r2SCAN meta-GGA run on Mg/O co-substituted wurtzite AlN (8.33% of cation sites Mg, 8.33% of anion sites O), zero external stress, random alloy modelled by one Al44Mg4N44O4 SQS, no domain walls (remark: not checked against measurements) finished: elastic stiffness coefficient c11 (Voigt notation) = 379 GPa, elastic stiffness coefficient c12 (Voigt notation) = 134 GPa, elastic stiffness coefficient c13 (Voigt notation) = 106 GPa, elastic stiffness coefficient c33 (Voigt notation) = 347 GPa, elastic stiffness coefficient c44 (Voigt notation) = 115 GPa
PBEsol ΔSCF on r2SCAN+rVV10 geometries run on Ru(0001)-p(2×2)-O (θ = 1/4, hcp sites), C atom (bonded to 3 C and Ru; one of 3 alike) of intact adsorbed (2,4-dimethylpentadienyl)(ethylcyclopentadienyl)ruthenium, adsorbate coverage of 0.99 per nm² (remark: its lab check passed, but had no case like this) finished: C 1s core-level binding energy relative to EF (calibrated against one experimental peak) = 285.37 eV
ωB97M-V//ωB97X-D3(BJ) run on gaseous TiCl3(O2CH), name: trichloro(formato)titanium finished: Cl 3p character of the orbital vacated on vertical ionization = 99 %, rms radius of the orbital vacated by ionization without geometry relaxation = 2.1 Å
ωB97M-V//ωB97X-D3(BJ) run on gas-phase dissociation Ti(OMe)4(OH2)⁻ (in loosely held pieces) → Ti(OMe)4⁻ + H2O (remark: not checked against measurements) finished: E_diss at 0 K = 0.52 eV